Computed values

Crystal	Functional	Remark	Result
I-42d ZnSnSb2(110) on Pnma SnSe(100)	r2SCAN+rVV10	-	work of separation per unit area 0.33 J/m^2; shortest distance across the interface 2.57 angstrom; interfacial dipole energy 0.65 eV
Tb on GaSb(001)	r2SCAN with HSE06 band edges	this method failed a lab check: a barrier's change between two contacts on one III–V crystal; this method failed a lab check: a barrier's change between two nitrides or other such compounds on Si or Ge; 4f levels left out	n-type Schottky barrier height -0.10 eV; p-type Schottky barrier height 0.64 eV
Rh(001) on top of Na₂O(111)	r2SCAN+rVV10	-	interface spacing 2.75 angstrom
a-BeHfO₃/GaN heterojunction	dielectric-dependent PBE0	a learned potential made the glass	computed electronic band gap of the insulating layer 6.545 eV